DFT results

amorphous In-Ga-Zn oxide (In:Ga:Zn = 3:1:1), O atom (bonded to 4 In; 3.06 Å from the defect) at interstitial H (charge -1; as a hydroxyl; nearest metals Ga at 2.5 Å, In at 2.6 Å, In at 2.6 Å, Ga at 2.6 Å and In at 3.1 Å) | HSE06 on r2SCAN geometries (remark: such values missed their lab check; a learned potential made the glass; metals trap two of the electrons, and in HSE06 such forms are almost never as stable as charge +1) | ¹⁷O quadrupole coupling constant (C_Q): 1.56 MHz
non-crystalline In–Ga–Zn oxide with [In]:[Ga]:[Zn] = 2:3:1, O atom (bonded to 3 Ga at 1.83 to 1.96 Å), quenched sample no. 3, free of defects | r2SCAN with semicore states (remark: such values missed their lab check; a learned potential made the glass) | ¹⁷O quadrupole coupling constant (C_Q): 4.18 MHz
amorphous indium zinc oxide with an atomic In:Zn ratio of 2:1, O atom (bonded to 2 In and 2 Zn; 2.81 Å from the defect) at two interstitial H from a split H2 (charge 0; as one H on metal and a hydroxyl; the metals nearest to either H are Zn at 1.7 Å, In at 2.1 Å, In at 2.6 Å, In at 2.8 Å and In at 2.9 Å) | HSE06 on r2SCAN geometries (remark: such values missed their lab check; a learned potential made the glass) | ¹⁷O quadrupole coupling constant (C_Q): 2.82 MHz
amorphous indium gallium oxide with an atomic In:Ga ratio of 1:5, O atom (neighbours Ga at 1.86 Å (which has 4 O), Ga at 1.87 Å (5 O), In at 2.05 Å (5 O); 3.35 Å from the defect) at an O vacancy (charge 0; the missing O was bonded to 1 In and 2 Ga; nearest metals Ga at 1.3 Å, Ga at 1.4 Å, In at 2.6 Å, Ga at 3.3 Å and In at 3.7 Å) | r2SCAN meta-GGA (remark: such values missed their lab check; a learned potential made the glass) | ¹⁷O quadrupole coupling constant (C_Q): 5.88 MHz | quadrupolar asymmetry parameter η_Q: 0.50
non-crystalline In–Ga–Zn oxide with [In]:[Ga]:[Zn] = 5:1:6, O atom (bonded to 1 In, 1 Ga and 2 Zn; 3.16 Å from the defect) at an O vacancy holding one H (charge -1; as H on metal; the missing O was bonded to 1 In, 1 Ga and 2 Zn; nearest metals Ga at 1.5 Å, Zn at 1.9 Å, In at 2.0 Å, Zn at 2.7 Å and Zn at 2.8 Å) | LAK on r2SCAN geometries (remark: such values missed their lab check; a learned potential made the glass; it may ionize in a larger cell; metals trap two of the electrons, and in HSE06 such forms are almost never as stable as charge +1) | ¹⁷O quadrupole coupling constant (C_Q): -2.98 MHz
In2O3 (amorphous), O atom (bonded to 4 In; 3.76 Å from the defect) at interstitial H (charge -1; as a hydroxyl; nearest metals In at 2.6 Å, In at 2.7 Å, In at 2.7 Å, In at 2.8 Å and In at 2.9 Å) | r2SCAN meta-GGA (remark: such values missed their lab check; a learned potential made the glass; it may ionize in a larger cell; metals trap two of the electrons, and in HSE06 such forms are almost never as stable as charge +1; includes a lasting rearrangement of the glass) | ¹⁷O quadrupole coupling constant (C_Q): 2.75 MHz | quadrupolar asymmetry parameter η_Q: 0.56
amorphous gallium zinc oxide with an atomic Ga:Zn ratio of 1:5, O atom (bonded to 4 Zn at 1.92 to 2.07 Å), quenched sample no. 3, free of defects | r2SCAN with semicore states (remark: such values missed their lab check; a learned potential made the glass) | ¹⁷O quadrupole coupling constant (C_Q): 3.46 MHz
amorphous indium gallium oxide with an atomic In:Ga ratio of 1:1, O atom (bonded to 2 In and 1 Ga at 1.82 to 2.10 Å), quenched sample no. 8, free of defects | LAK on r2SCAN geometries (remark: such values missed their lab check; a learned potential made the glass) | ¹⁷O quadrupole coupling constant (C_Q): 4.29 MHz
amorphous indium gallium oxide with an atomic In:Ga ratio of 2:1, O atom (bonded to 2 In and 1 Ga at 1.89 to 2.18 Å), quenched sample no. 7, free of defects | r2SCAN with semicore states (remark: such values missed their lab check; a learned potential made the glass) | ¹⁷O quadrupole coupling constant (C_Q): 3.40 MHz
amorphous In-Ga-Zn oxide (In:Ga:Zn = 3:2:1), O atom (bonded to 3 In; to 2 In and 1 Ga without the defect; 2.27 Å from the defect) at an O vacancy (charge 0; the missing O was bonded to 2 In and 2 Ga; nearest metals Ga at 1.7 Å, Ga at 1.8 Å, In at 2.0 Å, In at 2.4 Å and In at 3.5 Å) | HSE06 on r2SCAN geometries (remark: such values missed their lab check; a learned potential made the glass; includes a lasting rearrangement of the glass) | ¹⁷O quadrupole coupling constant (C_Q): 5.76 MHz
non-crystalline In–Ga–Zn oxide with [In]:[Ga]:[Zn] = 1:1:2, O atom (bonded to 1 In, 1 Ga and 2 Zn; 3.60 Å from the defect) at an O vacancy holding one H (charge -1; as H on metal; the missing O was bonded to 1 In and 3 Zn; nearest metals Zn at 1.7 Å, In at 1.8 Å, Zn at 2.2 Å, Zn at 2.5 Å and Zn at 3.5 Å) | r2SCAN meta-GGA (remark: such values missed their lab check; a learned potential made the glass; it may ionize in a larger cell; metals trap two of the electrons, and in HSE06 such forms are almost never as stable as charge +1) | ¹⁷O quadrupole coupling constant (C_Q): -2.08 MHz | quadrupolar asymmetry parameter η_Q: 0.82
non-crystalline In–Ga–Zn oxide with [In]:[Ga]:[Zn] = 4:1:1, O atom (bonded to 2 In and 1 Zn; 3.93 Å from the defect) at an O vacancy with one H 4.2 Å away (charge -1; as H on metal; the missing O was bonded to 1 In and 2 Ga; the metals nearest to the vacant site are Zn at 1.7 Å, In at 1.8 Å, In at 2.3 Å, In at 2.4 Å and Ga at 3.5 Å) | LAK on r2SCAN geometries (remark: such values missed their lab check; a learned potential made the glass; metals trap two of the electrons, and in HSE06 such forms are almost never as stable as charge +1) | ¹⁷O quadrupole coupling constant (C_Q): 4.63 MHz
amorphous gallium zinc oxide with an atomic Ga:Zn ratio of 5:1, O atom (neighbours Ga at 1.84 Å (which has 4 O), Ga at 1.87 Å (4 O), Ga at 1.88 Å (5 O); 1.93 Å from the defect) at an O vacancy (charge +2; the missing O was bonded to 3 Ga; nearest metals Ga at 2.0 Å, Ga at 2.1 Å, Ga at 2.7 Å, Ga at 2.9 Å and Ga at 3.3 Å) | LAK on r2SCAN geometries (remark: such values missed their lab check; a learned potential made the glass; includes a lasting rearrangement of the glass) | ¹⁷O quadrupole coupling constant (C_Q): 4.85 MHz | quadrupolar asymmetry parameter η_Q: 0.52
Ga2O3 (amorphous), O atom (bonded to 3 Ga; 2.49 Å from the defect) at an O vacancy holding one H (charge +1; as H on metal; the missing O was bonded to 3 Ga; nearest metals Ga at 1.8 Å, Ga at 2.1 Å, Ga at 2.4 Å, Ga at 3.2 Å and Ga at 3.5 Å) | r2SCAN meta-GGA (remark: such values missed their lab check; a learned potential made the glass) | ¹⁷O quadrupole coupling constant (C_Q): 6.53 MHz | quadrupolar asymmetry parameter η_Q: 0.41
amorphous gallium zinc oxide with an atomic Ga:Zn ratio of 2:1, O atom (bonded to 2 Ga and 1 Zn; 3.99 Å from the defect) at interstitial H (charge -1; as a hydroxyl; nearest metals Ga at 2.4 Å, Zn at 2.6 Å, Zn at 2.7 Å, Zn at 3.1 Å and Ga at 3.2 Å) | HSE06 on r2SCAN geometries (remark: such values missed their lab check; a learned potential made the glass; metals trap two of the electrons) | ¹⁷O quadrupole coupling constant (C_Q): 4.75 MHz
amorphous indium zinc oxide with an atomic In:Zn ratio of 1:3, O atom (bonded to 2 In and 2 Zn; 2.56 Å from the defect) at two interstitial H from a split H2 (charge 0; as one H on metal and a hydroxyl; the metals nearest to either H are Zn at 1.6 Å, Zn at 1.7 Å, Zn at 2.5 Å, Zn at 2.5 Å and In at 2.7 Å) | LAK on r2SCAN geometries (remark: such values missed their lab check; a learned potential made the glass; includes a lasting rearrangement of the glass) | ¹⁷O quadrupole coupling constant (C_Q): 5.37 MHz
amorphous In-Zn oxide (In:Zn = 5:1), O atom (bonded to 4 In at 2.08 to 2.61 Å), defect-free, quenched sample 4 | LAK on r2SCAN geometries (remark: such values missed their lab check; a learned potential made the glass) | ¹⁷O quadrupole coupling constant (C_Q): 3.37 MHz
amorphous In-Ga-Zn oxide (In:Ga:Zn = 5:1:3), O atom (bonded to 3 In; 3.51 Å from the defect) at an O vacancy with one H 2.4 Å away (charge -1; as H on metal; the missing O was bonded to 2 In, 1 Ga and 1 Zn; the metals nearest to the vacant site are In at 1.5 Å, In at 1.8 Å, Zn at 2.6 Å, Ga at 2.9 Å and Zn at 3.7 Å) | r2SCAN meta-GGA (remark: such values missed their lab check; a learned potential made the glass; it may ionize in a larger cell; metals trap two of the electrons, and in HSE06 such forms are almost never as stable as charge +1) | ¹⁷O quadrupole coupling constant (C_Q): 5.60 MHz | quadrupolar asymmetry parameter η_Q: 0.52
amorphous indium zinc oxide with an atomic In:Zn ratio of 1:2, O atom (bonded to 4 Zn; 3.91 Å from the defect) at an O vacancy with one H 3.9 Å away (charge -1; as H on metal; the missing O was bonded to 1 In and 3 Zn; the metals nearest to the vacant site are In at 1.7 Å, Zn at 1.8 Å, In at 2.4 Å, In at 2.5 Å and Zn at 3.2 Å) | LAK on r2SCAN geometries (remark: such values missed their lab check; a learned potential made the glass; it may ionize in a larger cell; metals trap two of the electrons, and in HSE06 such forms are almost never as stable as charge +1; includes a lasting rearrangement of the glass) | ¹⁷O quadrupole coupling constant (C_Q): -2.96 MHz
amorphous gallium zinc oxide with an atomic Ga:Zn ratio of 1:1, O atom (neighbours Ga at 1.84 Å (which has 4 O), Ga at 1.92 Å (4 O), Zn at 1.98 Å (3 O); 2.45 Å from the defect) at an O vacancy holding one H (charge +1; as H on metal; the missing O was bonded to 1 Ga and 3 Zn; nearest metals Zn at 1.9 Å, Zn at 1.9 Å, Ga at 2.0 Å, Zn at 2.4 Å and Zn at 3.7 Å) | r2SCAN meta-GGA (remark: such values missed their lab check; a learned potential made the glass) | ¹⁷O quadrupole coupling constant (C_Q): 5.03 MHz | quadrupolar asymmetry parameter η_Q: 0.86
amorphous In-Ga-Zn oxide (In:Ga:Zn = 1:3:2), O atom (bonded to 2 Ga and 1 Zn; to 3 Ga and 1 Zn without the defect; 2.42 Å from the defect) at an O vacancy (charge +2; the missing O was bonded to 3 Ga and 1 Zn; nearest metals Ga at 2.1 Å, Ga at 2.3 Å, Ga at 2.3 Å, Zn at 2.4 Å and Ga at 3.0 Å) | LAK on r2SCAN geometries (remark: such values missed their lab check; a learned potential made the glass; the sign means little, as η is near 1) | ¹⁷O quadrupole coupling constant (C_Q): -3.10 MHz
amorphous In-Ga-Zn oxide (In:Ga:Zn = 1:1:4), O atom (bonded to 1 In and 3 Zn; 3.73 Å from the defect) at interstitial H (charge -1; as a hydroxyl; nearest metals Zn at 2.3 Å, Zn at 2.7 Å, Zn at 2.7 Å, Ga at 2.8 Å and In at 2.8 Å) | LAK on r2SCAN geometries (remark: such values missed their lab check; a learned potential made the glass; metals trap two of the electrons, and in HSE06 such forms are almost never as stable as charge +1; includes a lasting rearrangement of the glass) | ¹⁷O quadrupole coupling constant (C_Q): -2.80 MHz
amorphous indium gallium oxide with an atomic In:Ga ratio of 3:1, O atom (bonded to 1 In and 3 Ga; to 1 In and 2 Ga without the defect; 2.56 Å from the defect) at an O vacancy holding one H (charge -1; as H on metal; the missing O was bonded to 3 In and 1 Ga; nearest metals Ga at 1.7 Å, In at 1.9 Å, In at 2.4 Å, In at 2.5 Å and In at 3.6 Å) | LAK on r2SCAN geometries (remark: such values missed their lab check; a learned potential made the glass; it may ionize in a larger cell; metals trap two of the electrons, and in HSE06 such forms are almost never as stable as charge +1) | ¹⁷O quadrupole coupling constant (C_Q): -4.31 MHz
amorphous gallium zinc oxide with an atomic Ga:Zn ratio of 1:2, O atom (bonded to 2 Ga and 1 Zn; 2.92 Å from the defect) at an O vacancy (charge +2; the missing O was bonded to 3 Zn; nearest metals Zn at 2.1 Å, Zn at 2.7 Å, Zn at 2.7 Å, Ga at 3.2 Å and Zn at 3.3 Å) | LAK on r2SCAN geometries (remark: such values missed their lab check; a learned potential made the glass; includes a lasting rearrangement of the glass) | ¹⁷O quadrupole coupling constant (C_Q): 4.37 MHz